First-principles data

CuAu-type AgInS2, temperature: 300 / r2SCAN+rVV10 / c-axis lattice thermal conductivity at 300 K from the Boltzmann transport equation with r2SCAN: 0.64 W m⁻¹ K⁻¹
ordered BiTa2.25Nb0.75S6 (P-62m), temperature: 300 / r²SCAN / c-axis lattice thermal conductivity at 300 K from the Boltzmann transport equation with r2SCAN: 1.85 W m⁻¹ K⁻¹
Cu2GeO3 (C2/c), temperature: 300 / r²SCAN / c-axis lattice thermal conductivity at 300 K from the Boltzmann transport equation with r2SCAN: 6.04 W m⁻¹ K⁻¹
scandium tungsten oxide ScWO4 (C2/m), temperature: 300 / r²SCAN / c-axis lattice thermal conductivity at 300 K from the Boltzmann transport equation with r2SCAN: 9.99 W m⁻¹ K⁻¹